BiHgZnO3 (space group P2/m) by r²SCAN+rVV10 -> magnetic moment 0.00 μB/atom
KNaMoO4 (space group C2/m) by G0W0 with spin-orbit coupling -> calculated band gap 7.30 eV
BaUO4 (space group P21/c), (100)-oriented surface by r²SCAN+rVV10 -> surface energy 0.88 J/m2
diamond (C) containing 10^19.3 B atoms/cm³ after growth at 1700 °C by VASP (PBEsol) -> log10 of the holes per cm³ 18.13, acceptor level 0.253 eV, log10 of the solubility per cm³ 20.32, supersaturation -0.873 eV
FeOCl-type ZrNI by HSE -> calculated band gap 2.19 eV
ordered Mg0.5Hg0.5O (space group R-3m) by HSE -> calculated band gap 3.16 eV
HfCoGa5 (space group P4/mmm) by GGA-PBE -> volume 16.2 Å³/atom
AcNpO4 (space group C2/m) by r²SCAN -> largest atomic moment 1.83 μB
DyPdSi (space group Pnma) by r²SCAN -> formation energy -1.04 eV/atom
Tb2Ni2Al (space group Immm) by r²SCAN (remark: 4f moments left out) -> magnetic moment 0.00 μB/atom
Pb2LaO3I (space group P4/nmm) by HSE06+D3 -> formation energy -1.89 eV/atom
TaNbMo (space group Fmm2) by r²SCAN -> formation energy -0.07 eV/atom